Relaxed structures from a DFT study of N on B's site next to a vacancy of B in BN (P63/mmc); at the measured lattice

They can include metastable forms, forms that only their symmetry keeps from distorting, and reference structures, such as a clean host or a free molecule. Many lattices were held, and may come from another functional. Learned potentials proposed many of the starting structures, and made any amorphous part.

A supercell with the defect (46 B and 49 N atoms, charge +2, net moment 1 μB), relaxed in r2SCAN:
95
Lattice="7.512 0 6.661 -7.512 0 6.661 0 -8.6741 -6.661" pbc="T T T"
B -0.039 -7.18 -4.995
B -3.757 -7.945 -1.658
B -1.253 -7.945 -1.664
B 1.251 -7.945 -1.671
B 3.755 -7.945 -1.674
N -2.504 -7.222 -1.663
N 0 -7.222 -1.664
N 2.504 -7.222 -1.666
B -2.506 -5.776 -1.656
B -0.001 -5.777 -1.657
B 2.504 -5.777 -1.665
N -1.252 -5.054 -1.658
B -1.254 -3.608 -1.651
N 1.252 -5.054 -1.648
B 1.251 -3.609 -1.647
N 0 -2.885 -1.65
N 3.761 -7.98 1.666
N -6.279 -7.915 1.666
N -3.742 -7.947 1.666
N -1.234 -7.932 1.666
N 1.27 -7.948 1.666
N 6.239 -7.924 1.666
B 2.529 -7.283 1.666
B -5.015 -7.207 1.666
B -2.489 -7.208 1.666
B 0.024 -7.222 1.666
B 4.975 -7.247 1.666
N -5.038 -5.768 1.666
N -2.496 -5.773 1.667
N 0.04 -5.776 1.666
N 2.568 -5.821 1.666
N 4.874 -5.752 1.665
B -3.765 -5.054 1.667
B -1.237 -5.058 1.667
B 1.285 -5.081 1.666
N 3.692 -5.093 1.665
B 6.145 -4.983 1.665
N -3.76 -3.613 1.667
N -1.234 -3.614 1.667
N 1.297 -3.634 1.666
B -2.501 -2.897 1.667
B -0.014 -2.876 1.667
B 2.334 -2.763 1.665
N -2.488 -1.452 1.667
N 0.015 -1.433 1.666
N 2.549 -1.424 1.665
B -1.255 -0.709 1.667
B 1.233 -0.672 1.666
B -1.253 -7.945 4.994
B 1.251 -7.945 5.001
N -2.504 -7.222 4.993
N 0 -7.222 4.994
N 2.504 -7.222 4.996
B -2.506 -5.776 4.986
B -0.001 -5.777 4.987
B 2.504 -5.776 4.995
N -3.756 -5.054 4.994
N -1.252 -5.054 4.988
N 1.252 -5.054 4.978
N 3.756 -5.054 4.996
B -3.755 -3.61 5.005
B -1.254 -3.608 4.981
B 1.251 -3.609 4.977
B 3.757 -3.61 4.986
N -5.007 -2.886 5.03
N -2.503 -2.885 4.992
N 0 -2.885 4.979
N 2.505 -2.886 4.96
N 5.009 -2.885 4.999
B -5.008 -1.439 5.013
B -2.504 -1.441 4.995
B -0.001 -1.439 4.983
B 2.503 -1.44 4.978
B 5.008 -1.441 4.996
N -6.26 -0.717 5.012
N -3.756 -0.717 5.012
N -1.252 -0.717 4.996
N 1.252 -0.717 4.979
N 3.756 -0.717 4.978
N -0.097 -5.718 8.326
B 1.206 -5.041 8.327
N 1.217 -3.598 8.327
N -1.348 -3.492 8.326
B 2.498 -2.895 8.328
N -2.504 -2.786 8.325
B 0.003 -2.838 8.327
N 2.515 -1.453 8.328
N -2.433 -1.448 8.326
N 0.029 -1.419 8.327
B 3.772 -0.755 8.328
B -3.715 -0.696 8.326
B -1.182 -0.683 8.326
B 1.289 -0.714 8.327
B -0.001 -1.439 11.668
N -1.252 -0.717 11.656

A supercell with the defect (46 B and 49 N atoms, charge +2, net moment 1 μB), relaxed in HSE06:
95
Lattice="7.512 0 6.661 -7.512 0 6.661 0 -8.6741 -6.661" pbc="T T T"
B -0.037 -7.18 -4.996
B -3.761 -7.949 -1.653
B -1.257 -7.949 -1.662
B 1.247 -7.949 -1.673
B 3.751 -7.949 -1.678
N -2.508 -7.227 -1.656
N -0.004 -7.227 -1.666
N 2.5 -7.227 -1.673
B -2.51 -5.781 -1.656
B -0.005 -5.782 -1.662
B 2.5 -5.781 -1.669
N -1.256 -5.058 -1.663
N 1.248 -5.058 -1.657
B -1.258 -3.614 -1.655
B 1.247 -3.615 -1.652
N -0.004 -2.89 -1.657
N -3.741 -7.962 1.666
N 3.765 -7.966 1.665
N -6.277 -7.919 1.665
N -1.23 -7.933 1.667
N 1.276 -7.938 1.666
N 6.241 -7.915 1.665
B 2.534 -7.256 1.665
B -5.015 -7.212 1.666
B -2.488 -7.213 1.667
B 0.028 -7.217 1.666
B 4.975 -7.219 1.665
N -5.036 -5.771 1.666
N -2.5 -5.778 1.667
N 0.03 -5.778 1.666
N 2.555 -5.807 1.665
N 4.884 -5.736 1.665
B -3.765 -5.054 1.667
B -1.24 -5.06 1.666
B 1.283 -5.091 1.665
N 3.682 -5.052 1.665
B 6.14 -4.999 1.665
N -3.757 -3.612 1.667
N -1.242 -3.614 1.666
N 1.274 -3.637 1.664
B -2.501 -2.89 1.666
B -0.024 -2.876 1.665
B 2.311 -2.778 1.665
N -2.486 -1.445 1.666
N 0.012 -1.432 1.665
N 2.55 -1.439 1.665
B -1.255 -0.7 1.665
B 1.233 -0.677 1.665
B -1.257 -7.949 4.992
B 1.247 -7.949 5.003
N -2.508 -7.227 4.987
N -0.004 -7.227 4.995
N 2.5 -7.227 5.004
B -2.511 -5.781 4.986
B -0.005 -5.782 4.991
B 2.5 -5.781 4.999
N -3.76 -5.059 4.988
N -1.256 -5.058 4.992
N 1.248 -5.058 4.986
N 3.752 -5.059 5.003
B -3.76 -3.616 5.005
B -1.258 -3.614 4.986
B 1.247 -3.615 4.981
B 3.752 -3.616 4.985
N -5.012 -2.89 5.03
N -2.508 -2.89 5.002
N -0.004 -2.89 4.987
N 2.5 -2.891 4.96
N 5.004 -2.89 4.989
B -5.013 -1.444 5.015
B -2.509 -1.445 4.999
B -0.005 -1.444 4.987
B 2.499 -1.445 4.976
B 5.003 -1.445 4.993
N -6.264 -0.722 5.012
N -3.76 -0.722 5.021
N -1.256 -0.722 5.003
N 1.248 -0.722 4.979
N 3.752 -0.722 4.971
N -0.093 -5.714 8.327
B 1.211 -5.04 8.327
N 1.23 -3.594 8.327
N -1.33 -3.468 8.327
B 2.51 -2.887 8.328
N -2.437 -2.767 8.327
B 0.034 -2.824 8.327
N -2.407 -1.464 8.327
N 0.046 -1.409 8.327
N 2.525 -1.445 8.328
B -3.721 -0.708 8.327
B -1.159 -0.673 8.328
B 1.308 -0.698 8.327
B 3.779 -0.736 8.327
N -1.256 -0.722 11.65
B -0.005 -1.444 11.665

A supercell with the defect (46 B and 49 N atoms, charge +2, net moment 1 μB), relaxed in PBEsol:
95
Lattice="7.512 0 6.661 -7.512 0 6.661 0 -8.6741 -6.661" pbc="T T T"
B -0.035 -7.181 -4.996
B -3.758 -7.945 -1.655
B -1.254 -7.945 -1.663
B 1.25 -7.945 -1.672
B 3.754 -7.945 -1.677
N -2.505 -7.222 -1.66
N -0.001 -7.222 -1.663
N 2.503 -7.222 -1.668
B -2.507 -5.776 -1.651
B -0.003 -5.777 -1.654
B 2.503 -5.777 -1.666
N -1.254 -5.054 -1.653
N 1.251 -5.054 -1.645
B -1.255 -3.608 -1.646
B 1.25 -3.609 -1.642
N -0.001 -2.885 -1.645
N 3.762 -7.98 1.666
N -6.277 -7.918 1.666
N -3.744 -7.942 1.666
N -1.236 -7.931 1.666
N 1.269 -7.948 1.665
N 6.241 -7.923 1.666
B 2.528 -7.281 1.666
B -5.015 -7.206 1.666
B -2.49 -7.205 1.666
B 0.023 -7.22 1.666
B 4.976 -7.241 1.666
N -5.041 -5.764 1.666
N -2.497 -5.769 1.666
N 0.04 -5.775 1.666
N 2.569 -5.818 1.666
N 4.865 -5.744 1.666
B -3.766 -5.052 1.667
B -1.234 -5.056 1.667
B 1.285 -5.077 1.666
N 3.685 -5.092 1.666
B 6.139 -4.979 1.665
N -3.758 -3.61 1.667
N -1.224 -3.612 1.667
N 1.317 -3.632 1.666
B -2.494 -2.897 1.667
B 0.008 -2.879 1.667
B 2.409 -2.8 1.666
N -2.483 -1.452 1.667
N 0.023 -1.435 1.667
N 2.557 -1.435 1.666
B -1.247 -0.71 1.666
B 1.248 -0.683 1.666
B -1.254 -7.945 4.993
B 1.25 -7.945 5.002
N -2.506 -7.222 4.99
N -0.001 -7.222 4.992
N 2.503 -7.222 4.998
B -2.507 -5.776 4.981
B -0.003 -5.777 4.983
B 2.503 -5.777 4.996
N -3.757 -5.054 4.992
N -1.254 -5.054 4.982
N 1.251 -5.054 4.975
N 3.755 -5.054 4.998
B -3.757 -3.609 5.003
B -1.255 -3.608 4.976
B 1.25 -3.609 4.972
B 3.755 -3.609 4.986
N -5.009 -2.886 5.033
N -2.505 -2.885 4.989
N -0.001 -2.885 4.974
N 2.503 -2.886 4.957
N 5.007 -2.885 5.001
B -5.01 -1.439 5.017
B -2.506 -1.441 4.994
B -0.002 -1.439 4.979
B 2.502 -1.44 4.973
B 5.006 -1.441 4.997
N -6.261 -0.717 5.015
N -3.757 -0.717 5.014
N -1.253 -0.717 4.994
N 1.251 -0.717 4.976
N 3.755 -0.717 4.976
N -0.102 -5.717 8.326
B 1.202 -5.04 8.326
N 1.211 -3.597 8.327
N -1.365 -3.49 8.327
B 2.496 -2.896 8.327
N -2.518 -2.779 8.327
B -0.008 -2.841 8.327
N 2.515 -1.453 8.327
N -2.439 -1.447 8.327
N 0.025 -1.419 8.327
B 3.774 -0.755 8.327
B -3.718 -0.693 8.327
B -1.188 -0.682 8.327
B 1.288 -0.715 8.327
B -0.002 -1.439 11.673
N -1.253 -0.717 11.658

A supercell with the defect (46 B and 49 N atoms, charge +2, net moment 1 μB), relaxed in RPBE:
95
Lattice="7.512 0 6.661 -7.512 0 6.661 0 -8.6741 -6.661" pbc="T T T"
B -0.037 -7.183 -4.996
B -3.756 -7.944 -1.657
B -1.251 -7.944 -1.664
B 1.252 -7.943 -1.672
B 3.756 -7.944 -1.675
N -2.503 -7.221 -1.664
N 0.001 -7.221 -1.665
N 2.505 -7.221 -1.665
B -2.504 -5.775 -1.658
B 0 -5.776 -1.657
B 2.505 -5.775 -1.662
N -1.251 -5.052 -1.661
B -1.253 -3.607 -1.653
N 1.253 -5.052 -1.644
B 1.252 -3.607 -1.642
N 0.001 -2.884 -1.649
N 3.759 -7.98 1.666
N -6.279 -7.92 1.665
N -3.746 -7.944 1.666
N -1.238 -7.933 1.665
N 1.267 -7.949 1.665
N 6.238 -7.925 1.665
B 2.526 -7.282 1.666
B -5.017 -7.207 1.666
B -2.492 -7.207 1.666
B 0.02 -7.222 1.666
B 4.974 -7.243 1.665
N -5.042 -5.767 1.666
N -2.499 -5.771 1.666
N 0.037 -5.777 1.666
N 2.564 -5.819 1.665
N 4.869 -5.746 1.665
B -3.768 -5.054 1.667
B -1.237 -5.057 1.666
B 1.282 -5.079 1.666
N 3.684 -5.083 1.665
B 6.142 -4.983 1.665
N -3.761 -3.612 1.667
N -1.228 -3.614 1.667
N 1.311 -3.634 1.667
B -2.498 -2.898 1.667
B 0.001 -2.879 1.667
B 2.391 -2.794 1.666
N -2.486 -1.453 1.667
N 0.019 -1.436 1.666
N 2.554 -1.435 1.666
B -1.252 -0.711 1.666
B 1.243 -0.683 1.666
B -1.252 -7.944 4.994
B 1.252 -7.943 5.001
N -2.503 -7.221 4.994
N 0.001 -7.221 4.994
N 2.505 -7.221 4.996
B -2.505 -5.775 4.988
B 0 -5.776 4.987
B 2.505 -5.775 4.993
N -3.755 -5.053 4.999
N -1.251 -5.052 4.991
N 1.253 -5.052 4.975
N 3.757 -5.053 4.992
B -3.754 -3.608 5.011
B -1.253 -3.607 4.983
B 1.252 -3.607 4.972
B 3.758 -3.608 4.98
N -5.006 -2.884 5.04
N -2.502 -2.884 4.997
N 0.001 -2.884 4.978
N 2.506 -2.884 4.951
N 5.01 -2.884 4.995
B -5.007 -1.438 5.019
B -2.503 -1.439 4.998
B 0 -1.438 4.982
B 2.504 -1.438 4.972
B 5.009 -1.439 4.993
N -6.258 -0.715 5.014
N -3.754 -0.715 5.016
N -1.251 -0.715 4.996
N 1.253 -0.715 4.977
N 3.757 -0.716 4.975
N -0.101 -5.72 8.326
B 1.202 -5.042 8.326
N 1.21 -3.599 8.326
N -1.362 -3.496 8.326
B 2.494 -2.897 8.327
N -2.527 -2.788 8.326
B -0.009 -2.843 8.326
N 2.513 -1.454 8.327
N -2.442 -1.448 8.327
N 0.023 -1.421 8.326
B 3.771 -0.756 8.328
B -3.719 -0.695 8.327
B -1.19 -0.685 8.326
B 1.285 -0.716 8.326
B 0.001 -1.438 11.669
N -1.251 -0.715 11.656
